Simulation summary

| Crystal | Space group | Case | experiment | Theory | Remark | Surface formation energy [J m-2] |
|---|---|---|---|---|---|---|
| PdNiGeSi | Pmn21 | (100) surface, 7.0 Å film | - | PET-OMat-S (machine-learned potential) | - | 1.22 |
| CuPt-type Ga0.5In0.5As | - | (11-20) face, film 4.2 angstroms in thickness | - | optB88-vdW | doubtful: it includes the strain energy of another functional's geometry | 0.51 |
| zinc-blende InSb | F-43m | (110) surface, 18.4 Å film | - | SevenNet-l3i5 (machine-learned potential) | - | 0.28 |
| ZrCoH3 | Cmcm | (010) face, film 10.3 angstroms in thickness | - | PET-OMat-S (machine-learned potential) | - | 1.82 |
| NbVAs4 | Cm | (010) face, film 5.0 angstroms in thickness | - | PET-OMat-S (machine-learned potential) | - | 1.35 |
| LiGaS2 | P-3m1 | (10-10) surface, 18.3 Å film | - | PW91 | doubtful: it includes the strain energy of another functional's geometry | 0.36 |
| B1 YS | - | (001) face, film 5.5 angstroms in thickness | - | DFT (LDA) | doubtful: it includes the strain energy of another functional's geometry | 0.79 |
| marcasite-type RuAs2 | - | (010) face, film 12.3 angstroms in thickness | - | DFT-PBEsol | - | 1.59 |
| W3Mo2 | Fmmm | (010) surface, 4.5 Å film | - | PET-OMat-S (machine-learned potential) | - | 2.88 |
| PbCrO4 | Cmmm | (010) face, film 6.7 angstroms in thickness | - | DFT-PBEsol | - | 0.47 |
| KO3Br | R3m | (11-20) face, film 5.9 angstroms in thickness | - | SevenNet-0+D3(BJ) (machine-learned potential) | - | 0.26 |
| orthorhombic Mo2C | - | (010) face, film 6.1 angstroms in thickness | - | DFT-PBE | - | 2.99 |
| ordered PbTe0.5S0.5 | P4/mmm | (110) face, film 12.6 angstroms in thickness | - | PET-OMat-S (machine-learned potential) | - | 0.03 |
| MgO | Fm-3m | (110) surface, 7.4 Å film | MgO (Fm-3m): mean surface energy = 1 J/m² (298 K, in vacuum or inert gas) | rigid-ion Morse (force field) | - | 2.02 |
| Cr | Im-3m | (001) face, film 5.6 angstroms in thickness | Cr (bcc, Im-3m): mean surface energy = 2.2 J/m² | MACE-MPA-0 (machine-learned potential) | - | 3.40 |
| zinc-blende GaN | F-43m | (110) face, film 6.4 angstroms in thickness | - | LAK | doubtful: it includes the strain energy of another functional's geometry | 1.92 |